First-principles data

Q: What does CCSD(T)//ωB97X-D3(BJ) give for the gas-phase dissociative electron attachment e⁻ + AlH(NCO) → AlH⁻ + NCO (remark: not checked against measurements)?
A: The thermodynamic threshold (T = 0 K) is 3.58 eV.